DFT results

cubic niobium metal (space group Im-3m), freestanding 1.17 nm (110) film, 5 ML, T = 300 K, I ∥ [001]; PBEsol + non-self-consistent spin-orbit coupling on rescaled r²SCAN geometries (remark: not checked against measurements); ballistic conductance per unit width: 24.8 G₀/nm; area-specific ballistic conductance G_bal/A: 1.66 ×10¹⁵ S/m²; (G_bal/A)/(G_bal/A)_bulk: 0.839; relative conductivity σ/σ_bulk (constant-τ approximation, same τ for both): 0.781